Task: estimate the DFT-HSE06 result for Ti₆SnGePt [P6̄, hexagonal].
Answer: V/N 17.1 Å^3/atom

Q: What does r2SCAN+rVV10 give for Zn₂RuLa₄ [C2/m, monoclinic]?
A: The V/N is 25.4 Å^3/atom.